The recoil ejection of SiF from the surface of F/Si(100)-(2×1) (two F per dimer, one on each atom) (kick along the outward normal to the group SiF as a whole, which has 3 Si-Si bonds to the surface and whose Si lies 1.51 Å below the highest atom, 1.18 nm² cell at 0 K, one trajectory after a recoil of 8.553 eV) was studied in r²SCAN molecular dynamics, where its magnetic moment enclosed by the atom-centred spheres of the SiF at a simulation time of 8.97 fs equals 0.00 μB, its magnetic moment enclosed by the atom-centred spheres of the SiF at a simulation time of 18.77 fs equals 0.00 μB, its magnetic moment enclosed by the atom-centred spheres of the SiF at a simulation time of 30.52 fs equals 0.17 μB, its magnetic moment enclosed by the atom-centred spheres of the SiF at a simulation time of 45.05 fs equals 0.13 μB, its magnetic moment enclosed by the atom-centred spheres of the SiF at a simulation time of 60.59 fs equals 0.00 μB and its magnetic moment enclosed by the atom-centred spheres of the SiF at a simulation time of 80 fs equals 0.00 μB.